Calculated properties

triclinic InMg₃LiTe₅ (No. 1) | r2SCAN+rVV10 | magnetic moment per atom: 0.00 μ_B/atom